Simulation summary

## tetragonal U2O2Te (space group I4/mmm)
PBEsol results
remark: doubtful
D(E) averaged from about 0.2 eV below to about 0.2 eV above E_F: 1.729 states/eV per atom
spin polarisation in the vicinity of the Fermi level: 94.96 %

## tetragonal MgYPd2 (space group P4/mmm), (110) slab, 4.8 Å film
r²SCAN+D3(BJ) results
D(E) averaged from about 0.2 eV below to about 0.2 eV above E_F: 0.547 states/eV per atom

## MnAl6Si2 (space group P-62m), (10-10) surface, 5.9 Å film
PBEsol+SOC results
D(E) averaged from about 0.2 eV below to about 0.2 eV above E_F: 0.401 states/eV per atom
highest spin magnetic moment among all atomic sites: 1.157 μB
highest atom-resolved orbital moment m_L in absolute value: 0.007 μB

## Ir3Rh, (0001) film, about 11 Å thick
r2SCAN results
D(E) averaged from about 0.2 eV below to about 0.2 eV above E_F: 1.287 states/eV per atom